First-principles data

* amorphous In-Ga-Zn-O (In:Ga:Zn = 1:1:2), O atom (neighbours Ga at 1.94 Å (which has 4 O), Zn at 2.00 Å (4 O), Zn at 2.02 Å (3 O), Zn at 2.04 Å (4 O); 2.5 Å from the defect) at an O vacancy (charge 0; the missing O was bonded to 2 In and 2 Zn; nearest metals Zn at 1.6 Å, In at 1.9 Å, In at 2.4 Å, Zn at 2.6 Å and Ga at 3.3 Å): LAK on r2SCAN geometries (remark: such values missed their lab check; a learned potential made the glass) quadrupole coupling C_Q of ¹⁷O 2.37 MHz, field-gradient asymmetry η 0.81
* amorphous gallium zinc oxide with an atomic Ga:Zn ratio of 1:1, O atom (bonded to 2 Ga and 1 Zn; 3.02 Å from the defect) at an O vacancy with one H 2.2 Å away (charge -1; as H on metal; the missing O was bonded to 2 Ga and 2 Zn; the metals nearest to the vacant site are Ga at 1.4 Å, Ga at 1.6 Å, Zn at 2.1 Å, Zn at 2.6 Å and Zn at 2.7 Å): LAK on r2SCAN geometries (remark: such values missed their lab check; a learned potential made the glass; metals trap two of the electrons) quadrupole coupling C_Q of ¹⁷O 5.21 MHz
* amorphous In-Zn oxide (In:Zn = 5:1), O atom (bonded to 2 In and 2 Zn; 3.99 Å from the defect) at an O vacancy (charge +2; the missing O was bonded to 3 In and 1 Zn; nearest metals Zn at 2.1 Å, In at 2.4 Å, In at 2.5 Å, In at 2.6 Å and In at 3.1 Å): LAK on r2SCAN geometries (remark: such values missed their lab check; a learned potential made the glass) quadrupole coupling C_Q of ¹⁷O 1.19 MHz
* amorphous gallium zinc oxide with an atomic Ga:Zn ratio of 1:2, O atom (bonded to 1 Ga and 2 Zn; 2.90 Å from the defect) at an O vacancy (charge 0; the missing O was bonded to 1 Ga and 2 Zn; nearest metals Zn at 1.3 Å, Ga at 1.6 Å, Zn at 1.7 Å, Zn at 3.4 Å and Ga at 3.5 Å): r2SCAN (remark: such values missed their lab check; a learned potential made the glass) quadrupole coupling C_Q of ¹⁷O -3.33 MHz, field-gradient asymmetry η 0.86
* amorphous In-Ga-Zn-O (In:Ga:Zn = 3:1:1), O atom (bonded to 3 In; 3.88 Å from the defect) at an O vacancy (charge 0; the missing O was bonded to 2 In and 2 Zn; nearest metals Zn at 1.5 Å, In at 1.9 Å, In at 2.3 Å, Zn at 2.3 Å and Zn at 3.5 Å): r2SCAN (remark: such values missed their lab check; a learned potential made the glass; it may ionize in a larger cell) quadrupole coupling C_Q of ¹⁷O 3.89 MHz, field-gradient asymmetry η 0.38
* amorphous In-Ga-Zn oxide (In:Ga:Zn = 1:2:1), O atom (bonded to 2 In and 2 Ga; 2.73 Å from the defect) at an O vacancy holding one H (charge +1; as H on metal; the missing O was bonded to 1 In and 2 Ga; nearest metals Ga at 1.6 Å, Ga at 2.8 Å, In at 2.8 Å, In at 2.9 Å and Zn at 3.2 Å): HSE06 on r2SCAN geometries (remark: such values missed their lab check; a learned potential made the glass) quadrupole coupling C_Q of ¹⁷O 3.62 MHz
* amorphous gallium zinc oxide with an atomic Ga:Zn ratio of 2:1, O atom (bonded to 2 Ga and 2 Zn at 1.83 to 2.25 Å), defect-free, melt-quenched sample 7: LAK on r2SCAN geometries (remark: such values missed their lab check; a learned potential made the glass) quadrupole coupling C_Q of ¹⁷O 3.43 MHz
* amorphous In-Zn oxide (In:Zn = 2:1), O atom (neighbours In at 2.06 Å (which has 5 O), In at 2.08 Å (5 O), In at 2.09 Å (4 O); 2.54 Å from the defect) at an O vacancy with one H 3.3 Å away (charge -1; as H on metal; the missing O was bonded to 3 In and 1 Zn; the metals nearest to the vacant site are In at 1.8 Å, In at 1.9 Å, In at 2.0 Å, In at 3.4 Å and In at 3.5 Å): r2SCAN (remark: such values missed their lab check; a learned potential made the glass; metals trap two of the electrons, and in HSE06 such forms are almost never as stable as charge +1) quadrupole coupling C_Q of ¹⁷O 5.29 MHz, field-gradient asymmetry η 0.16
* amorphous gallium zinc oxide with an atomic Ga:Zn ratio of 1:5, O atom (bonded to 2 Ga and 1 Zn; 3.03 Å from the defect) at an O vacancy holding two H (charge +2; as one H on metal and a hydroxyl; the missing O was bonded to 1 Ga and 3 Zn; nearest metals Ga at 1.8 Å, Zn at 1.9 Å, Zn at 2.5 Å, Ga at 3.2 Å and Zn at 3.2 Å): r2SCAN (remark: such values missed their lab check; a learned potential made the glass) quadrupole coupling C_Q of ¹⁷O 4.47 MHz, field-gradient asymmetry η 0.71
* non-crystalline Ga<sub>2</sub>O<sub>3</sub>, O atom (bonded to 3 Ga at 1.89 to 1.92 Å) (the higher in coupling of 2 such), defect-free, melt-quenched sample 8: r2SCAN with semicore states (remark: such values missed their lab check; a learned potential made the glass) quadrupole coupling C_Q of ¹⁷O 6.14 MHz
* amorphous In-Ga-Zn oxide (In:Ga:Zn = 1:3:6), O atom (bonded to 1 Ga and 2 Zn; 2.47 Å from the defect) at interstitial H (charge -1; as H on metal; nearest metals In at 1.8 Å, Zn at 1.9 Å, Zn at 2.5 Å, Zn at 3.0 Å and Zn at 3.0 Å): LAK on r2SCAN geometries (remark: such values missed their lab check; a learned potential made the glass; usually not the lowest form at this charge) quadrupole coupling C_Q of ¹⁷O 5.35 MHz
* low-density a-InGaZnO<sub>4</sub> model with ρ = 5.24 g·cm⁻³, O atom (bonded to 2 In and 1 Ga; 3.35 Å from the defect) at an O vacancy with one H 3.1 Å away (charge -1; as H on metal; the missing O was bonded to 1 In, 2 Ga and 1 Zn; the metals nearest to the vacant site are Zn at 1.6 Å, In at 2.0 Å, Ga at 2.3 Å, In at 3.2 Å and Ga at 3.4 Å): HSE06 on r2SCAN geometries (remark: such values missed their lab check; a learned potential made the glass; it may ionize in a larger cell; metals trap two of the electrons, and in HSE06 such forms are almost never as stable as charge +1) quadrupole coupling C_Q of ¹⁷O 6.42 MHz
* amorphous In-Ga-Zn-O (In:Ga:Zn = 2:3:1), O atom (of a hydroxyl; neighbours Ga at 1.89 Å (which has 4 O), Ga at 2.11 Å (5 O); H at 0.971 Å; 0.97 Å from the defect) at interstitial H (charge +1; as a hydroxyl; nearest metals Ga at 2.4 Å, Ga at 2.5 Å, Ga at 3.2 Å, Ga at 3.2 Å and In at 3.5 Å): LAK on r2SCAN geometries (remark: such values missed their lab check; a learned potential made the glass; includes a lasting rearrangement of the glass) quadrupole coupling C_Q of ¹⁷O -6.10 MHz, field-gradient asymmetry η 0.57
* amorphous In-Ga-Zn-O (In:Ga:Zn = 3:2:1), O atom (bonded to 1 In, 1 Ga and 1 Zn; 2.57 Å from the defect) at interstitial H (charge -1; as a hydroxyl; nearest metals Ga at 2.4 Å, In at 2.5 Å, In at 2.8 Å, In at 3.0 Å and In at 3.6 Å): HSE06 on r2SCAN geometries (remark: such values missed their lab check; a learned potential made the glass; it may ionize in a larger cell; metals trap two of the electrons, and in HSE06 such forms are almost never as stable as charge +1) quadrupole coupling C_Q of ¹⁷O 5.11 MHz
* amorphous In-Ga oxide (In:Ga = 2:1), O atom (bonded to 3 In; 3.10 Å from the defect) at an O vacancy holding one H (charge -1; as H on metal; the missing O was bonded to 2 In and 1 Ga; nearest metals Ga at 1.9 Å, In at 2.2 Å, In at 2.3 Å, In at 3.0 Å and In at 3.6 Å): LAK on r2SCAN geometries (remark: such values missed their lab check; a learned potential made the glass; it may ionize in a larger cell; metals trap two of the electrons, and in HSE06 such forms are almost never as stable as charge +1; includes a lasting rearrangement of the glass) quadrupole coupling C_Q of ¹⁷O 5.72 MHz
* amorphous In-Ga-Zn-O (In:Ga:Zn = 5:1:6), O atom (bonded to 1 Ga and 3 Zn at 1.91 to 2.05 Å), defect-free, melt-quenched sample 7: r2SCAN with semicore states (remark: such values missed their lab check; a learned potential made the glass) quadrupole coupling C_Q of ¹⁷O 2.57 MHz
* amorphous gallium zinc oxide with an atomic Ga:Zn ratio of 5:1, O atom (bonded to 3 Ga; 3.31 Å from the defect) at an O vacancy (charge 0; the missing O was bonded to 3 Ga and 1 Zn; nearest metals Ga at 1.4 Å, Ga at 1.8 Å, Zn at 2.6 Å, Ga at 2.8 Å and Ga at 3.5 Å): r2SCAN (remark: such values missed their lab check; a learned potential made the glass; includes a lasting rearrangement of the glass) quadrupole coupling C_Q of ¹⁷O 4.89 MHz, field-gradient asymmetry η 0.75
* amorphous In-Zn oxide (In:Zn = 1:2), O atom (bonded to 1 In and 3 Zn; 3.48 Å from the defect) at interstitial H (charge +1; as a hydroxyl; nearest metals Zn at 2.5 Å, In at 2.6 Å, Zn at 2.6 Å, Zn at 2.6 Å and In at 3.0 Å): HSE06 on r2SCAN geometries (remark: such values missed their lab check; a learned potential made the glass; includes a lasting rearrangement of the glass) quadrupole coupling C_Q of ¹⁷O 2.95 MHz
* amorphous In-Ga-Zn-O (In:Ga:Zn = 2:1:3), O atom (bonded to 2 In and 2 Ga at 2.03 to 2.25 Å), defect-free, melt-quenched sample 4: LAK on r2SCAN geometries (remark: such values missed their lab check; a learned potential made the glass) quadrupole coupling C_Q of ¹⁷O 3.18 MHz
* amorphous indium gallium oxide with an atomic In:Ga ratio of 3:1, O atom (bonded to 1 In and 1 Ga; 2.71 Å from the defect) at interstitial H (charge +1; as a hydroxyl; nearest metals In at 2.5 Å, In at 2.7 Å, In at 2.9 Å, In at 3.0 Å and In at 3.1 Å): LAK on r2SCAN geometries (remark: such values missed their lab check; a learned potential made the glass) quadrupole coupling C_Q of ¹⁷O -5.54 MHz
* amorphous In-Ga oxide (In:Ga = 1:5), O atom (bonded to 1 In and 2 Ga; 3.32 Å from the defect) at an O vacancy (charge +2; the missing O was bonded to 3 Ga; nearest metals Ga at 1.9 Å, Ga at 1.9 Å, Ga at 2.0 Å, Ga at 3.5 Å and Ga at 3.6 Å): HSE06 on r2SCAN geometries (remark: such values missed their lab check; a learned potential made the glass) quadrupole coupling C_Q of ¹⁷O 5.76 MHz
* amorphous indium gallium oxide with an atomic In:Ga ratio of 1:2, O atom (bonded to 1 In and 2 Ga; 3.60 Å from the defect) at interstitial H (charge +1; as a hydroxyl; nearest metals Ga at 2.4 Å, Ga at 2.5 Å, In at 2.5 Å, Ga at 2.6 Å and In at 2.8 Å): r2SCAN (remark: such values missed their lab check; a learned potential made the glass) quadrupole coupling C_Q of ¹⁷O 5.12 MHz, field-gradient asymmetry η 0.29
* amorphous In-Ga-Zn-O (In:Ga:Zn = 1:4:1), O atom (bonded to 2 Ga and 1 Zn; 3.72 Å from the defect) at interstitial H (charge -1; as H on metal; nearest metals In at 1.9 Å, Ga at 1.9 Å, Zn at 2.6 Å, Ga at 2.8 Å and Zn at 3.1 Å): r2SCAN (remark: such values missed their lab check; a learned potential made the glass; usually not the lowest form at this charge; includes a lasting rearrangement of the glass) quadrupole coupling C_Q of ¹⁷O 4.71 MHz, field-gradient asymmetry η 0.22
* amorphous In-Ga-Zn oxide (In:Ga:Zn = 10:1:1), O atom (bonded to 3 In and 1 Zn at 1.98 to 2.25 Å), defect-free, quenched sample 5: r2SCAN with semicore states (remark: such values missed their lab check; a learned potential made the glass) quadrupole coupling C_Q of ¹⁷O -2.61 MHz